Simulation summary

r²SCAN ΔSCF on r²SCAN+rVV10 geometries run on (101) surface of α-cristobalite SiO2 with a single-silanol density of 4.9 nm⁻², C atom (in C2H6GaO3; bonded to 3 H and Ga) of the adsorbed product of the step O-GaMe2* + O3 → O-GaMe(OOOMe)* (earlier: GaMe3 binds at O-H and loses Me as CH4), coverage 0.61 per nm² (remark: not checked against measurements; the product may have lower forms) finished: C 1s binding energy shift with respect to C bound to 3 H and one Ga in gaseous trimethylgallium = 0.24 eV, initial-state contribution to the C 1s core-level shift relative to C bonded to 3 H and Ga in gaseous GaMe3 = 0.81 eV, ΔBE_final(C 1s) vs. gas-phase GaMe3, C with 3 H and Ga neighbours = -0.57 eV